{"compound": "monoclinic Ba2CaO3", "space_group": "C2/c", "system": "shear strain of +3.6% between the [001] and [010] directions", "method": "DFT-PBEsol", "static dielectric constant": 23.9}
{"compound": "rhombohedral Lu2Y2GaN5", "space_group": "R-3m", "system": "with the lattice vectors of Lu2In2GaN5", "method": "DFT-r2SCAN", "static dielectric constant": 44.8}
{"compound": "rhombohedral Li3MoO3F3", "space_group": "R3", "method": "DFT-PBEsol", "static dielectric constant": 10.5}
{"compound": "monoclinic K4H2ClBr", "space_group": "P2/m", "method": "DFT-r2SCAN", "static dielectric constant": 6.3}
{"compound": "tetragonal KNaOsO4", "space_group": "I-4", "method": "DFT-PBEsol", "static dielectric constant": 5.2}
{"compound": "InGaAlAs3", "space_group": "C2221", "method": "DFT-PBEsol", "remark": "doubtful", "static dielectric constant": 15.1}
{"compound": "monoclinic ordered CdBr1.5Cl1.5", "space_group": "C2", "system": "at 1 GPa", "method": "DFT-r2SCAN", "static dielectric constant": 7.5}
{"compound": "chalcopyrite AgAlSe2", "system": "-1% uniaxial deformation along [001]", "method": "DFT-r2SCAN", "static dielectric constant": 8.5}
{"compound": "AlGaN2", "space_group": "R3m", "system": "+0.8% biaxial strain in the (0001) plane", "method": "DFT-PBEsol", "static dielectric constant": 9.6}
{"compound": "tetragonal ordered Mg0.4Zn0.6Te", "space_group": "I-4m2", "system": "+1.5% uniaxial deformation along [110]", "method": "DFT-PBEsol", "static dielectric constant": 10.1}
{"compound": "RbBaSrO6I", "space_group": "R3", "method": "DFT-r2SCAN", "static dielectric constant": 9.7}
{"compound": "trigonal Na6OPo2", "space_group": "P-3m1", "method": "DFT-r2SCAN", "static dielectric constant": 11.9}
{"compound": "trigonal RbAg3Te2", "space_group": "P-3m1", "system": "+1.6% (0001) biaxial strain", "method": "r²SCAN+D4", "static dielectric constant": 7.1}
{"compound": "trigonal NaLiCdO2", "space_group": "P3m1", "system": "(11-20) in-plane biaxial strain of +3%, no out-of-plane cell relaxation", "method": "r²SCAN+D4", "static dielectric constant": 10.9}
{"compound": "monoclinic AlNbO4", "space_group": "P2/c", "method": "DFT-r2SCAN", "static dielectric constant": 22.0, "expt.": "AlNbO4 (C2/m): static permittivity = 12 (ceramic, microwave frequency)"}
{"compound": "orthorhombic Sr2MgAs2", "space_group": "Cmc21", "method": "DFT-PBEsol", "remark": "doubtful", "static dielectric constant": 15.6}